DFT results

When NiRhF$_6$ in P312, trigonal is calculated with DFT (PBEsol) (remark: without LO-TO splitting), the top optical phonon is 537 cm⁻¹.